Simulation summary

Ba6PdPt2 in P-31m by r2SCAN+rVV10 → calculated Eg (monolayer) 0.00 eV
Ga2SeS in P-3m1, (0001) surface, ending in Se over Ga, from the bulk band edges by HSE06 hybrid DFT → ionization potential 5.71 eV
KSn2Br5 (001) in I4/mcm, outermost layer half a layer of Sn2Br, subsurface 2 Br, from the bulk band edges by r2SCAN+rVV10 → E_vac − E_CBM 3.58 eV
Sr2SnS4 in Ama2, neutral tin vacancy (VSn), Sn-rich by r2SCAN+rVV10 (remark: ends as S on Sn's site beside a vacancy of S) → ΔM_tot 0.0 Bohr magnetons